| Formula | Space group | Method | Largest altermagnetic splitting between spin-up and spin-down bands [eV] | Average altermagnetic spin splitting [eV] | Energy by which the lowest altermagnetic ordering is favored over its best non-AM competitor [meV per magnetic atom] |
|---|---|---|---|---|---|
| rhombohedral BiFeO3 | R3c | r²SCAN | 0.23 | 0.043 | 74.5 |